Computed values

With rev-vdW-DF2, we obtain for the reaction Rh(CH3C(O)CHC(CH2)O)(cod)* → Rh(cod)* + CH3C(O)CHC(CH2)O* on Rh(111) (cod: 1,5-cyclooctadiene) a d(Rh–O) at the transition state for the bond being cleaved of 2.55 Å, a magnitude of the imaginary vibrational wavenumber at the saddle point, slab kept rigid of 46 cm-1, a q_Bader(ads) at the TS of -0.34 e and a zero-point energy contribution to the forward activation barrier of -0.05 eV.